Simulation summary

Mn₂PtPd(110) surface in Pmmm, 6.6 Å film; PBEsol+DMFT (remark: not the ground state); calculated band gap Eg 0.00 eV
Ag₃AuAl₄S₂Te₆ in P1; vdW-DF-cx; calculated band gap Eg 1.06 eV
TiPdZnAl(110) surface in F4̄3m, 4.4 Å film; optB86b-vdW; calculated band gap Eg 0.00 eV
TiTaNb₂C₃(112̄0) surface in R3m, 4.7 Å film; r²SCAN; calculated band gap Eg 0.00 eV
VSnSe₄ in C2/m, 2D form, 1 layer; EV93; calculated band gap Eg 0.00 eV
cubic RbCdF3 in Pm-3m; WC; calculated band gap Eg 3.06 eV
MoGeSi in P4/nmm, (100) surface, 8.5 Å film; LDA; calculated band gap Eg 0.00 eV
InGeGaTe₃(112̄0) surface in P3m1, 8.4 Å film; WC; calculated band gap Eg 0.00 eV